Calculated properties

## nitrogen substituting for oxygen in amorphous indium gallium zinc oxide (In:Ga:Zn = 5:1:3), threefold O site in the pristine host, with Ga at 1.79 Å, Zn at 1.88 Å and In at 2.10 Å
DD-PBE0 results
remark: a learned potential made the glass; not checked against measurements, and a related check on crystals missed; a single hole may be bound too weakly; one site in one model
(+/0) thermodynamic transition level below the conduction band edge: 0.32 eV
(0/-) thermodynamic transition level below the conduction band edge: 0.19 eV
(+/0) thermodynamic transition level above the valence band edge: 2.48 eV
(0/-) thermodynamic transition level above the valence band edge: 2.61 eV

## InGaZnO4 (amorphous, low density, 5.53 g/cm³), Zn atom (bonded to 4 O at 1.93 to 2.07 Å) (the higher in coupling of 2 such), undefected host, quenched structure no. 7
HSE06 on r2SCAN geometries results
remark: such values missed their lab check; a learned potential made the glass
electric quadrupole interaction constant C_Q(⁶⁷Zn): 20.7 MHz